Computed values

## La3RuAg2 [P2/m]
DFT-r2SCAN results
average volume per atom: 25.8 Å3/atom

## C20H17NO2 [P1]
r2SCAN+rVV10 results
theoretical E_gap: 2.62 eV